Relaxed structures from a DFT study of Hf on Rh's site at the 1/2⟨110⟩ edge dislocation in Rh (Fm-3m)

They can include metastable forms and reference structures, such as a clean host or a free molecule. Learned potentials proposed many of the starting structures, and made any amorphous part.

The defect in the dipole's cell (HfRh743), relaxed in PBEsol with the first 500 atoms held:
744
Lattice="41.6992 0 0 0.0692 26.1953 2.3156 0 0 9.2623" pbc="T T T"
Rh 16.78 1.034 0.742
Rh 36.153 1.019 0.745
Rh 14 1.176 0.719
Rh 38.925 1.153 0.724
Rh 0.006 1.285 0.7
Rh 11.214 1.309 0.691
Rh 2.791 1.379 0.671
Rh 5.601 1.407 0.656
Rh 8.422 1.389 0.664
Rh 30.493 7.317 0.715
Rh 33.156 7.396 0.716
Rh 35.806 7.503 0.72
Rh 38.43 7.634 0.739
Rh 25.084 0.738 0.801
Rh 27.861 0.737 0.801
Rh 22.314 0.795 0.788
Rh 30.628 0.792 0.788
Rh 19.55 0.901 0.766
Rh 33.389 0.894 0.767
Rh 14.578 7.658 0.751
Rh 12.017 7.824 0.811
Rh 41.007 7.792 0.788
Rh 1.848 7.905 0.868
Rh 4.384 7.889 0.949
Rh 9.481 7.899 0.9
Rh 6.939 7.875 0.963
Rh 7.033 3.547 1.344
Rh 12.718 3.399 1.441
Rh 1.308 3.503 1.411
Rh 9.903 3.521 1.391
Rh 4.162 3.551 1.354
Rh 23.738 2.932 1.529
Rh 26.478 2.904 1.532
Rh 29.216 2.93 1.529
Rh 20.998 3.008 1.517
Rh 31.953 3.004 1.519
Rh 18.252 3.119 1.499
Rh 34.696 3.109 1.502
Rh 37.447 3.234 1.481
Rh 15.493 3.253 1.474
Rh 40.213 3.371 1.452
Rh 31.776 9.541 1.483
Rh 34.407 9.638 1.492
Rh 37.022 9.764 1.509
Rh 13.395 9.936 1.548
Rh 39.62 9.91 1.537
Rh 34.248 16.243 1.51
Rh 36.844 16.389 1.54
Rh 0.509 10.043 1.577
Rh 3.093 10.103 1.615
Rh 5.663 10.103 1.632
Rh 8.229 10.099 1.623
Rh 10.809 10.058 1.59
Rh 39.457 16.518 1.558
Rh 0.388 16.619 1.567
Rh 10.941 16.633 1.568
Rh 3.026 16.684 1.574
Rh 5.665 16.708 1.577
Rh 8.304 16.691 1.575
Rh 5.607 5.671 1.94
Rh 2.731 5.662 2.002
Rh 8.459 5.662 1.965
Rh 11.401 5.601 2.108
Rh 16.992 5.339 2.244
Rh 35.967 5.327 2.25
Rh 14.24 5.472 2.208
Rh 38.702 5.452 2.223
Rh 41.498 5.583 2.156
Rh 7.062 25.436 2.25
Rh 22.426 5.138 2.272
Rh 25.132 5.09 2.277
Rh 27.836 5.09 2.277
Rh 30.541 5.136 2.273
Rh 19.714 5.225 2.262
Rh 33.25 5.219 2.264
Rh 33.052 11.78 2.257
Rh 35.662 11.901 2.276
Rh 38.263 12.043 2.299
Rh 12.157 12.201 2.336
Rh 40.862 12.181 2.328
Rh 35.438 18.519 2.309
Rh 38.056 18.652 2.33
Rh 1.667 18.846 2.336
Rh 40.704 18.763 2.335
Rh 4.334 18.893 2.336
Rh 7.002 18.897 2.336
Rh 9.669 18.858 2.336
Rh 34.92 25 2.33
Rh 37.693 25.135 2.309
Rh 15.367 25.154 2.306
Rh 12.598 25.284 2.283
Rh 40.458 25.262 2.287
Rh 1.52 25.368 2.266
Rh 4.286 25.429 2.251
Rh 9.834 25.385 2.261
Rh 1.765 12.274 2.36
Rh 4.365 12.309 2.383
Rh 6.959 12.308 2.386
Rh 9.555 12.281 2.368
Rh 29.353 24.784 2.384
Rh 32.139 24.871 2.355
Rh 15.391 1.105 3.046
Rh 37.538 1.086 3.05
Rh 12.607 1.247 3.021
Rh 40.314 1.221 3.028
Rh 1.398 1.339 3
Rh 4.191 1.401 2.976
Rh 7.014 1.404 2.972
Rh 9.82 1.358 2.991
Rh 29.16 7.291 3.031
Rh 31.826 7.352 3.031
Rh 34.484 7.447 3.033
Rh 15.878 7.583 3.05
Rh 37.122 7.566 3.042
Rh 34.305 14.039 3.05
Rh 26.473 0.73 3.118
Rh 20.932 0.843 3.093
Rh 23.698 0.76 3.112
Rh 29.246 0.758 3.112
Rh 32.009 0.839 3.093
Rh 18.166 0.966 3.069
Rh 34.77 0.955 3.071
Rh 13.291 7.742 3.093
Rh 39.725 7.71 3.074
Rh 0.58 7.864 3.14
Rh 36.904 14.182 3.078
Rh 39.507 14.319 3.099
Rh 0.423 14.427 3.116
Rh 10.9 14.44 3.12
Rh 3.044 14.491 3.131
Rh 5.663 14.512 3.139
Rh 8.281 14.496 3.134
Rh 36.52 20.767 3.131
Rh 39.245 20.887 3.111
Rh 0.26 20.987 3.099
Rh 11.084 21.003 3.098
Rh 2.967 21.057 3.092
Rh 5.671 21.086 3.089
Rh 8.376 21.067 3.091
Rh 3.115 7.908 3.229
Rh 10.748 7.88 3.169
Rh 33.753 20.635 3.176
Rh 5.66 7.875 3.282
Rh 8.213 7.888 3.255
Rh 2.727 3.541 3.696
Rh 5.598 3.55 3.658
Rh 8.47 3.543 3.677
Rh 11.318 3.47 3.736
Rh 25.108 2.911 3.847
Rh 27.847 2.91 3.847
Rh 22.369 2.965 3.84
Rh 30.584 2.962 3.841
Rh 19.627 3.06 3.824
Rh 33.324 3.054 3.827
Rh 16.875 3.184 3.803
Rh 36.07 3.17 3.808
Rh 14.108 3.325 3.774
Rh 38.828 3.302 3.783
Rh 41.604 3.441 3.75
Rh 33.093 9.586 3.803
Rh 35.717 9.698 3.815
Rh 38.323 9.835 3.837
Rh 35.545 16.317 3.842
Rh 1.567 23.199 3.843
Rh 9.782 23.215 3.841
Rh 4.304 23.256 3.836
Rh 7.043 23.263 3.835
Rh 12.102 10.006 3.884
Rh 40.914 9.983 3.872
Rh 1.802 10.084 3.913
Rh 4.38 10.106 3.942
Rh 6.945 10.101 3.946
Rh 9.517 10.087 3.924
Rh 38.149 16.457 3.866
Rh 40.77 16.573 3.879
Rh 1.706 16.656 3.886
Rh 4.346 16.701 3.892
Rh 6.985 16.704 3.892
Rh 9.623 16.667 3.887
Rh 32.239 22.713 3.938
Rh 35.018 22.852 3.903
Rh 37.778 22.985 3.877
Rh 12.524 23.124 3.856
Rh 40.526 23.104 3.858
Rh 9.921 5.642 4.338
Rh 4.181 5.672 4.271
Rh 7.027 5.668 4.258
Rh 1.252 5.631 4.398
Rh 15.623 5.404 4.545
Rh 12.839 5.542 4.488
Rh 40.089 5.519 4.515
Rh 23.779 5.109 4.591
Rh 26.484 5.084 4.593
Rh 29.188 5.107 4.591
Rh 21.071 5.178 4.583
Rh 31.895 5.173 4.585
Rh 18.355 5.279 4.57
Rh 34.607 5.27 4.573
Rh 37.33 5.388 4.554
Rh 34.359 11.836 4.581
Rh 36.964 11.971 4.602
Rh 39.562 12.115 4.629
Rh 34.145 18.441 4.602
Rh 36.742 18.589 4.638
Rh 39.378 18.711 4.65
Rh 16.755 25.083 4.633
Rh 36.308 25.068 4.635
Rh 13.981 25.221 4.61
Rh 39.076 25.2 4.614
Rh 0.14 25.319 4.592
Rh 11.216 25.34 4.587
Rh 2.901 25.405 4.573
Rh 5.673 25.44 4.565
Rh 8.449 25.417 4.569
Rh 0.464 12.235 4.659
Rh 10.856 12.248 4.668
Rh 3.066 12.298 4.689
Rh 5.662 12.311 4.703
Rh 8.256 12.3 4.695
Rh 0.334 18.808 4.651
Rh 11.001 18.823 4.651
Rh 3 18.874 4.652
Rh 5.669 18.9 4.652
Rh 8.336 18.883 4.652
Rh 30.748 24.82 4.686
Rh 33.53 24.933 4.658
Rh 0.006 1.285 5.331
Rh 11.214 1.309 5.322
Rh 2.791 1.379 5.302
Rh 5.601 1.407 5.287
Rh 8.422 1.389 5.295
Rh 30.493 7.317 5.347
Rh 33.156 7.396 5.347
Rh 25.084 0.738 5.432
Rh 27.861 0.737 5.432
Rh 22.314 0.795 5.419
Rh 30.628 0.792 5.419
Rh 19.55 0.901 5.397
Rh 33.389 0.894 5.398
Rh 16.78 1.034 5.373
Rh 36.153 1.019 5.376
Rh 14 1.176 5.35
Rh 38.925 1.153 5.355
Rh 35.806 7.503 5.351
Rh 38.43 7.634 5.37
Rh 14.578 7.658 5.382
Rh 12.017 7.824 5.443
Rh 41.007 7.792 5.419
Rh 35.604 14.11 5.38
Rh 38.204 14.253 5.405
Rh 40.813 14.378 5.423
Rh 1.733 14.465 5.44
Rh 9.59 14.474 5.443
Rh 37.885 20.829 5.435
Rh 40.603 20.94 5.42
Rh 1.614 21.026 5.41
Rh 9.729 21.04 5.409
Rh 12.44 20.958 5.419
Rh 4.32 21.077 5.406
Rh 7.023 21.083 5.405
Rh 1.848 7.905 5.5
Rh 9.481 7.899 5.531
Rh 4.354 14.506 5.452
Rh 6.972 14.509 5.454
Rh 35.145 20.702 5.464
Rh 4.384 7.889 5.58
Rh 6.939 7.875 5.594
Rh 1.308 3.503 6.042
Rh 7.033 3.547 5.975
Rh 9.903 3.521 6.022
Rh 4.162 3.551 5.985
Rh 20.998 3.008 6.148
Rh 18.252 3.119 6.13
Rh 34.696 3.109 6.133
Rh 37.447 3.234 6.112
Rh 15.493 3.252 6.105
Rh 12.718 3.399 6.072
Rh 40.213 3.371 6.083
Rh 31.776 9.541 6.114
Rh 34.407 9.638 6.123
Rh 37.022 9.764 6.14
Rh 34.248 16.243 6.141
Rh 5.673 23.266 6.15
Rh 23.738 2.932 6.16
Rh 26.478 2.904 6.163
Rh 29.216 2.93 6.161
Rh 31.953 3.004 6.15
Rh 13.395 9.936 6.179
Rh 39.62 9.91 6.169
Rh 0.509 10.043 6.208
Rh 3.093 10.103 6.246
Rh 10.809 10.058 6.221
Rh 36.844 16.389 6.171
Rh 39.457 16.518 6.189
Rh 0.388 16.619 6.198
Rh 10.941 16.633 6.199
Rh 3.026 16.684 6.205
Rh 5.665 16.708 6.208
Rh 8.304 16.691 6.206
Rh 33.633 22.782 6.235
Rh 36.4 22.92 6.205
Rh 39.153 23.047 6.183
Rh 13.897 23.066 6.181
Rh 0.198 23.155 6.166
Rh 2.935 23.233 6.154
Rh 8.413 23.245 6.153
Rh 11.152 23.174 6.163
Rh 5.663 10.103 6.263
Rh 8.229 10.099 6.254
Rh 2.731 5.662 6.633
Rh 5.607 5.671 6.571
Rh 8.459 5.662 6.597
Rh 11.401 5.601 6.739
Rh 14.24 5.472 6.839
Rh 41.498 5.583 6.787
Rh 22.426 5.138 6.903
Rh 25.132 5.09 6.908
Rh 27.836 5.09 6.908
Rh 30.541 5.136 6.904
Rh 19.714 5.225 6.893
Rh 33.25 5.219 6.895
Rh 16.992 5.339 6.875
Rh 35.967 5.327 6.881
Rh 38.702 5.452 6.854
Rh 33.052 11.78 6.888
Rh 35.662 11.901 6.907
Rh 38.263 12.043 6.93
Rh 35.438 18.519 6.94
Rh 37.693 25.135 6.94
Rh 15.367 25.154 6.937
Rh 12.598 25.284 6.914
Rh 40.458 25.262 6.919
Rh 1.52 25.368 6.897
Rh 4.286 25.429 6.883
Rh 7.062 25.436 6.881
Rh 9.834 25.385 6.892
Rh 12.157 12.201 6.967
Rh 40.862 12.181 6.959
Rh 1.765 12.274 6.991
Rh 4.365 12.309 7.014
Rh 6.959 12.308 7.017
Rh 9.555 12.281 6.999
Rh 38.056 18.652 6.961
Rh 1.667 18.846 6.967
Rh 40.704 18.763 6.967
Rh 4.334 18.893 6.967
Rh 7.002 18.897 6.967
Rh 9.669 18.858 6.967
Rh 29.353 24.784 7.015
Rh 32.139 24.871 6.986
Rh 34.92 25 6.961
Rh 1.398 1.339 7.631
Rh 4.191 1.401 7.607
Rh 7.014 1.404 7.603
Rh 9.82 1.358 7.622
Rh 26.473 0.73 7.749
Rh 20.932 0.843 7.724
Rh 23.698 0.76 7.743
Rh 29.246 0.758 7.742
Rh 32.009 0.839 7.724
Rh 18.166 0.966 7.7
Rh 34.77 0.955 7.702
Rh 15.391 1.105 7.677
Rh 37.538 1.086 7.681
Rh 12.607 1.247 7.652
Rh 40.314 1.221 7.659
Rh 29.16 7.291 7.662
Rh 31.826 7.352 7.662
Rh 34.484 7.447 7.663
Rh 15.878 7.583 7.681
Rh 37.122 7.566 7.673
Rh 13.291 7.742 7.723
Rh 39.725 7.71 7.705
Rh 34.305 14.039 7.682
Rh 36.904 14.182 7.709
Rh 39.507 14.319 7.73
Rh 0.423 14.427 7.747
Rh 39.245 20.887 7.742
Rh 0.26 20.987 7.73
Rh 11.084 21.003 7.729
Rh 2.967 21.057 7.723
Rh 5.671 21.086 7.721
Rh 8.376 21.067 7.722
Rh 0.58 7.864 7.771
Rh 10.748 7.88 7.8
Rh 10.9 14.44 7.751
Rh 3.044 14.491 7.762
Rh 5.663 14.512 7.77
Rh 8.281 14.496 7.765
Rh 33.753 20.635 7.808
Rh 36.52 20.767 7.763
Rh 3.115 7.909 7.86
Rh 5.66 7.875 7.913
Rh 8.213 7.888 7.885
Rh 2.727 3.541 8.327
Rh 5.598 3.55 8.288
Rh 8.47 3.543 8.308
Rh 16.874 3.183 8.434
Rh 36.07 3.17 8.439
Rh 14.108 3.325 8.405
Rh 38.828 3.302 8.414
Rh 41.604 3.441 8.381
Rh 11.318 3.469 8.366
Rh 33.093 9.586 8.434
Rh 35.717 9.698 8.446
Rh 25.108 2.911 8.478
Rh 27.847 2.91 8.478
Rh 22.369 2.965 8.471
Rh 30.584 2.962 8.472
Rh 19.627 3.06 8.455
Rh 33.324 3.054 8.457
Rh 38.323 9.835 8.468
Rh 12.102 10.006 8.515
Rh 40.914 9.983 8.503
Rh 1.802 10.084 8.544
Rh 35.545 16.317 8.473
Rh 38.149 16.457 8.497
Rh 40.77 16.573 8.51
Rh 1.706 16.656 8.517
Rh 4.346 16.701 8.523
Rh 6.985 16.704 8.523
Rh 9.623 16.667 8.518
Rh 35.018 22.852 8.534
Rh 37.778 22.985 8.508
Rh 12.524 23.124 8.487
Rh 40.526 23.104 8.489
Rh 1.567 23.199 8.474
Rh 9.782 23.215 8.472
Rh 4.304 23.256 8.467
Rh 7.043 23.263 8.466
Rh 4.38 10.106 8.573
Rh 6.945 10.101 8.577
Rh 9.517 10.087 8.555
Rh 32.239 22.713 8.569
Rh 4.181 5.672 8.902
Rh 7.027 5.668 8.889
Rh 1.251 5.631 9.029
Rh 9.921 5.642 8.969
Rh 12.839 5.542 9.119
Rh 40.089 5.519 9.145
Rh 23.779 5.109 9.221
Rh 26.484 5.084 9.224
Rh 29.188 5.107 9.222
Rh 21.071 5.178 9.214
Rh 31.895 5.173 9.216
Rh 18.355 5.279 9.201
Rh 34.607 5.27 9.204
Rh 15.623 5.404 9.176
Rh 37.33 5.388 9.185
Rh 34.359 11.836 9.212
Rh 36.964 11.971 9.233
Rh 34.145 18.441 9.233
Rh 13.981 25.221 9.241
Rh 39.076 25.2 9.245
Rh 0.14 25.319 9.223
Rh 11.216 25.34 9.218
Rh 2.901 25.405 9.204
Rh 5.673 25.44 9.196
Rh 8.449 25.417 9.2
Rh 39.562 12.115 9.259
Rh 0.464 12.235 9.29
Rh 10.856 12.248 9.299
Rh 3.066 12.298 9.32
Rh 5.662 12.311 9.334
Rh 8.256 12.3 9.326
Rh 36.742 18.589 9.269
Rh 39.378 18.711 9.28
Rh 0.334 18.808 9.282
Rh 11.001 18.823 9.282
Rh 3 18.874 9.282
Rh 5.669 18.9 9.283
Rh 8.336 18.883 9.282
Rh 30.748 24.82 9.317
Rh 33.53 24.933 9.288
Rh 16.755 25.083 9.264
Rh 36.308 25.068 9.266
Rh 35.604 14.11 10.011
Rh 38.204 14.253 10.035
Rh 1.614 21.026 10.041
Rh 9.729 21.04 10.04
Rh 12.44 20.958 10.05
Rh 4.32 21.078 10.036
Rh 7.023 21.083 10.036
Rh 40.813 14.378 10.054
Rh 1.733 14.465 10.071
Rh 4.354 14.506 10.083
Rh 6.972 14.509 10.085
Rh 9.59 14.474 10.074
Rh 35.145 20.702 10.095
Rh 37.885 20.829 10.066
Rh 40.603 20.94 10.051
Rh 36.4 22.92 10.836
Rh 39.153 23.047 10.813
Rh 13.897 23.066 10.812
Rh 0.198 23.155 10.796
Rh 2.935 23.233 10.785
Rh 8.413 23.245 10.784
Rh 11.152 23.174 10.794
Rh 5.673 23.266 10.781
Rh 33.633 22.782 10.866
Rh 22.492 7.318 0.715
Rh 25.158 7.274 0.715
Rh 27.826 7.275 0.715
Rh 19.831 7.4 0.717
Rh 17.188 7.515 0.725
Rh 23.947 16.083 1.445
Rh 29.085 16.067 1.434
Rh 21.223 9.541 1.484
Rh 23.861 9.48 1.477
Rh 26.499 9.463 1.473
Rh 29.138 9.481 1.476
Rh 18.597 9.647 1.495
Rh 15.986 9.781 1.514
Rh 21.345 16.129 1.482
Rh 31.665 16.115 1.469
Rh 18.763 16.25 1.505
Rh 16.168 16.404 1.538
Rh 13.563 16.535 1.556
Rh 22.685 18.282 2.141
Rh 25.239 18.302 2.091
Rh 27.795 18.288 2.095
Rh 25.193 11.667 2.228
Rh 27.812 11.663 2.228
Rh 30.433 11.698 2.24
Rh 30.332 18.264 2.171
Rh 20.14 18.373 2.231
Rh 22.575 11.679 2.257
Rh 19.959 11.788 2.256
Rh 17.349 11.912 2.275
Rh 14.752 12.062 2.303
Rh 32.869 18.36 2.255
Rh 17.579 18.528 2.298
Rh 14.968 18.67 2.326
Rh 12.327 18.781 2.334
Rh 18.147 25.012 2.33
Rh 23.726 24.793 2.387
Rh 26.545 24.769 2.398
Rh 20.931 24.878 2.36
Rh 23.825 7.291 3.031
Rh 26.492 7.269 3.03
Rh 21.16 7.354 3.032
Rh 18.507 7.455 3.035
Rh 21.308 13.933 3.019
Rh 23.911 13.876 2.993
Rh 26.506 13.863 2.975
Rh 29.104 13.869 2.988
Rh 31.706 13.924 3.018
Rh 18.707 14.044 3.043
Rh 16.111 14.196 3.075
Rh 13.511 14.337 3.1
Rh 16.529 20.783 3.136
Rh 13.799 20.907 3.111
Rh 19.303 20.646 3.197
Rh 22.23 20.54 3.344
Rh 30.872 20.532 3.308
Rh 25.124 20.512 3.417
Rh 27.958 20.5 3.418
Rh 25.249 16.076 3.733
Rh 27.802 16.068 3.735
Rh 22.541 9.508 3.796
Rh 25.18 9.467 3.789
Rh 27.819 9.466 3.789
Rh 30.458 9.506 3.795
Rh 19.908 9.591 3.804
Rh 17.288 9.71 3.818
Rh 14.688 9.857 3.845
Rh 22.65 16.094 3.756
Rh 30.373 16.081 3.763
Rh 20.036 16.181 3.795
Rh 32.957 16.172 3.805
Rh 17.462 16.328 3.837
Rh 14.868 16.473 3.862
Rh 12.252 16.589 3.878
Rh 20.83 22.715 3.948
Rh 18.039 22.864 3.908
Rh 15.275 23.004 3.877
Rh 23.679 22.64 4.006
Rh 26.546 22.628 4.027
Rh 29.41 22.627 3.995
Rh 23.954 18.293 4.422
Rh 26.514 18.3 4.398
Rh 29.064 18.268 4.444
Rh 26.505 11.66 4.54
Rh 29.123 11.675 4.548
Rh 21.409 18.299 4.498
Rh 31.598 18.295 4.53
Rh 21.264 11.739 4.568
Rh 23.887 11.679 4.555
Rh 31.744 11.733 4.564
Rh 18.648 11.844 4.578
Rh 16.048 11.985 4.603
Rh 13.454 12.136 4.634
Rh 18.866 18.444 4.589
Rh 16.279 18.604 4.632
Rh 13.651 18.729 4.646
Rh 22.326 24.825 4.689
Rh 25.132 24.775 4.71
Rh 27.955 24.77 4.709
Rh 19.54 24.939 4.66
Rh 22.492 7.319 5.345
Rh 25.159 7.274 5.345
Rh 27.825 7.277 5.346
Rh 19.831 7.4 5.348
Rh 22.61 13.903 5.319
Rh 25.212 13.864 5.296
Rh 27.804 13.862 5.296
Rh 30.405 13.889 5.317
Rh 20.003 13.976 5.346
Rh 33.007 13.974 5.349
Rh 17.189 7.517 5.356
Rh 17.409 14.119 5.377
Rh 14.812 14.269 5.403
Rh 12.206 14.394 5.425
Rh 15.161 20.848 5.437
Rh 32.338 20.574 5.542
Rh 17.91 20.713 5.475
Rh 20.752 20.576 5.572
Rh 23.715 20.537 5.705
Rh 26.538 20.504 5.743
Rh 29.399 20.506 5.696
Rh 23.95 16.084 6.033
Rh 26.513 16.07 6.044
Rh 21.224 9.539 6.115
Rh 23.859 9.477 6.108
Rh 26.5 9.461 6.104
Rh 29.139 9.481 6.107
Rh 18.596 9.646 6.126
Rh 15.986 9.78 6.146
Rh 21.346 16.125 6.07
Rh 29.085 16.066 6.058
Rh 31.665 16.115 6.099
Rh 18.762 16.244 6.131
Rh 16.168 16.402 6.163
Rh 13.563 16.535 6.186
Rh 19.432 22.784 6.241
Rh 16.656 22.935 6.207
Rh 25.121 22.642 6.337
Rh 27.977 22.622 6.333
Rh 22.244 22.662 6.289
Rh 30.834 22.656 6.279
Rh 25.225 18.297 6.724
Rh 27.792 18.283 6.728
Rh 22.671 18.321 6.757
Rh 30.331 18.263 6.8
Rh 25.206 11.639 6.854
Rh 22.576 11.701 6.872
Rh 27.816 11.662 6.859
Rh 30.434 11.697 6.871
Rh 19.946 11.76 6.881
Rh 17.345 11.912 6.906
Rh 14.751 12.061 6.934
Rh 20.139 18.349 6.872
Rh 32.868 18.36 6.886
Rh 17.577 18.525 6.931
Rh 14.968 18.67 6.956
Rh 12.327 18.781 6.965
Rh 23.725 24.792 7.018
Rh 26.546 24.769 7.029
Rh 20.933 24.876 6.989
Rh 18.148 25.01 6.961
Rh 21.298 13.909 7.64
Rh 23.919 13.86 7.613
Rh 26.51 13.859 7.607
Rh 29.106 13.866 7.618
Rh 31.706 13.924 7.649
Rh 23.824 7.291 7.661
Rh 26.493 7.268 7.661
Rh 21.161 7.355 7.662
Rh 18.507 7.453 7.666
Rh 18.704 14.042 7.676
Rh 16.11 14.193 7.705
Rh 13.51 14.336 7.731
Rh 13.799 20.907 7.742
Rh 19.32 20.638 7.83
Rh 16.53 20.783 7.768
Rh 30.872 20.531 7.937
Rh 25.128 20.519 8.048
Rh 27.96 20.5 8.046
Rh 22.242 20.552 7.976
Rh 22.541 9.512 8.427
Rh 25.18 9.464 8.423
Rh 27.819 9.467 8.422
Rh 30.458 9.506 8.426
Rh 19.908 9.586 8.437
Hf 22.651 16.121 8.384
Rh 25.252 16.079 8.361
Rh 27.821 16.067 8.366
Rh 30.371 16.08 8.394
Rh 20.037 16.178 8.431
Rh 32.954 16.171 8.436
Rh 17.288 9.71 8.45
Rh 14.688 9.857 8.476
Rh 17.444 16.329 8.469
Rh 14.87 16.472 8.493
Rh 12.255 16.588 8.509
Rh 18.042 22.86 8.536
Rh 15.276 23.003 8.508
Rh 23.68 22.645 8.635
Rh 29.41 22.626 8.625
Rh 20.831 22.719 8.576
Rh 26.547 22.629 8.659
Rh 26.525 18.302 9.027
Rh 21.396 18.349 9.142
Rh 23.982 18.332 9.072
Rh 29.07 18.271 9.076
Rh 21.265 11.736 9.196
Rh 23.885 11.677 9.181
Rh 26.502 11.661 9.173
Rh 29.122 11.675 9.18
Rh 31.744 11.733 9.195
Rh 18.653 11.845 9.211
Rh 16.049 11.986 9.235
Rh 31.6 18.293 9.162
Rh 18.852 18.437 9.219
Rh 13.454 12.136 9.265
Rh 16.274 18.606 9.264
Rh 13.649 18.729 9.277
Rh 22.327 24.827 9.321
Rh 25.134 24.775 9.342
Rh 27.956 24.771 9.34
Rh 19.539 24.941 9.29
Rh 25.205 13.874 9.923
Rh 27.804 13.865 9.924
Rh 30.404 13.889 9.949
Rh 22.609 13.878 9.961
Rh 20.012 13.987 9.973
Rh 33.006 13.974 9.981
Rh 17.41 14.122 10.005
Rh 14.813 14.269 10.035
Rh 12.206 14.393 10.056
Rh 17.915 20.715 10.105
Rh 15.16 20.849 10.069
Rh 20.752 20.621 10.228
Rh 32.335 20.574 10.173
Rh 29.399 20.507 10.328
Rh 23.677 20.537 10.353
Rh 26.538 20.506 10.373
Rh 26.514 16.075 10.679
Rh 16.656 22.936 10.837
Rh 22.247 22.677 10.927
Rh 30.834 22.656 10.91
Rh 19.431 22.792 10.873
Rh 25.115 22.634 10.97
Rh 27.976 22.622 10.966
